Calculated properties

Crystal; Symmetry; System; Method; Remark; Seebeck coefficient at 900 K and a carrier concentration of 1e+18 cm⁻³ [μV/K]; Seebeck coefficient at 900 K and a carrier concentration of 1e+19 cm⁻³ [μV/K]; Seebeck coefficient at 900 K and a carrier concentration of 1e+20 cm⁻³ [μV/K]; Seebeck coefficient at 900 K and a carrier concentration of 1e+21 cm⁻³ [μV/K]
MgAgAs-type ErNiSb; -; p-type conduction; r2SCAN + SOC; The undoped crystal's own electrons and holes change the coefficient by 10 μV/K or more up to 10¹⁹ per cm³ at 600 K and up to 10²⁰ at 900 K, and the second set's often at heavier doping and lower temperature too. Those values hang on the gap, and on giving electrons and holes the same relaxation time. In the DFT code and without spin-orbit coupling, HSE06 gives these bands a gap of 0.42 eV; 37; 102; 222; 93
BiScO4; No. 13; p-type conduction; HSE06 + SOC; -; 865; 666; 468; 272
Pb2Ti3O8; No. 12; p-type conduction; r2SCAN + SOC; -; 612; 415; 224; 80
wurtzite-stannite Cu2MgSiSe4; -; p-type conduction; r2SCAN + SOC; -; 716; 520; 327; 164